First-principles data

Within r2SCAN+rVV10, the etch step H(g) → H (on the site's neighbour Ge), with the surface's Ge-Ge parted (the first reaction of H• near the Ge-Ge back bond of (*Ge)2(*GeBr)GeBr) on Ge(100)-(2×1), with one Br on each dimer atom (1.28 nm² cell) (remark: the saddle may be that of another motion) is found to have a Ge-H distance at the transition state (a bond that the reaction forms) of 4.12 Å and a lower bound on the transition state's imaginary frequency of 227 cm-1.